With GGA-PBE, we obtain for a (101) slab of PdZn (~9 Å thick, outermost Zn replaced by Au) a mean nearest-neighbour distance of 2.611 angstrom, a thickness d from the bottommost to the topmost atom of 7.179 angstrom and a substituent–host nearest-neighbor distance in the film of 2.704 angstrom. Calculations on the (101) facet of rutile (TiO2) (9.9 Å thick film) with GGA-PBEsol yield a mean nearest-neighbour distance of 1.836 angstrom, a geometric slab thickness excluding atomic radii of 8.868 angstrom and a separation of the closest pair of atoms of 1.810 angstrom. Calculations on the Cd2AsCl (11-20) surface (space group P3m1) (6.7 Å thick film) with GGA-PBE yield a mean nearest-neighbour distance of 2.585 angstrom, a geometric slab thickness excluding atomic radii of 5.144 angstrom and a separation of the closest pair of atoms of 2.534 angstrom. Calculations on the orthorhombic NiSi (100) surface (space group Pnma) (5.1 Å thick film) with GGA-PBEsol yield a mean nearest-neighbour distance of 2.263 angstrom, a geometric slab thickness excluding atomic radii of 4.160 angstrom and a separation of the closest pair of atoms of 2.248 angstrom.